DFT results

## ScN [P-6m2]
SevenNet-l3i5 (machine-learned potential) results
energy relative to the rock-salt phase: 483.6 meV atom⁻¹

## orthorhombic germanium monotelluride [Pnma, no. 62]
DFT (LDA) results
remark: doubtful: it includes the strain energy of another functional's geometry
energy relative to the rock-salt phase: 9.32 meV atom⁻¹

## wurtzite CdTe [P63mc]
DFT-PBE results
energy relative to the rock-salt phase: -175.6 meV atom⁻¹

## zinc-blende niobium mononitride
DFT-r2SCAN results
remark: doubtful: it includes the strain energy of another functional's geometry
energy relative to the rock-salt phase: 242.0 meV atom⁻¹

## SOD-magnesia
DFT (LDA) results
energy relative to the rock-salt phase: 232.8 meV atom⁻¹

## hexagonal titanium monocarbide [P-6m2, no. 187]
GFN1-xTB (tight binding) results
energy relative to the rock-salt phase: 334.6 meV atom⁻¹

## hexagonal germanium monoselenide [P63mc, no. 186]
rev-vdW-DF2 results
energy relative to the rock-salt phase: 152.7 meV atom⁻¹

## cubic lithium bromide [Pm-3m, no. 221]
DFT (LDA) results
energy relative to the rock-salt phase: 275.6 meV atom⁻¹

## hexagonal samarium monotelluride [P63/mmc, no. 194], initially NiAs-type
DFT-PBE results
remark: doubtful: it includes the strain energy of another functional's geometry
energy relative to the rock-salt phase: 33.11 meV atom⁻¹

## AgCl [P63/mmc]
DFT-PBE results
energy relative to the rock-salt phase: -4.83 meV atom⁻¹

## hexagonal yttrium antimonide [P63/mmc, no. 194]
DFT (LDA) results
remark: doubtful: it includes the strain energy of another functional's geometry
energy relative to the rock-salt phase: 87.33 meV atom⁻¹

## wurtzite indium(III) antimonide, initial space group Cmc21
DFT-r2SCAN results
energy relative to the rock-salt phase: -187.1 meV atom⁻¹

## tetragonal barium monoxide [P4/nmm, no. 129]
SevenNet-0 (machine-learned potential) results
energy relative to the rock-salt phase: 154.8 meV atom⁻¹

## hexagonal zirconium monocarbide [P63/mmc, no. 194], initially NiAs-type
revPBE results
remark: doubtful: it includes the strain energy of another functional's geometry
energy relative to the rock-salt phase: 543.2 meV atom⁻¹

## cubic erbium monosulfide [F-43m, no. 216]
PET-OMat-S (machine-learned potential) results
energy relative to the rock-salt phase: 422.9 meV atom⁻¹

## cubic lutetium monoselenide [F-43m, no. 216]
DFT-r2SCAN results
remark: doubtful: it includes the strain energy of another functional's geometry
energy relative to the rock-salt phase: 357.1 meV atom⁻¹

## tetragonal lead(II) selenide [I4/mmm, no. 139]
LDA (VWN) results
remark: doubtful: it includes the strain energy of another functional's geometry
energy relative to the rock-salt phase: 1.09 meV atom⁻¹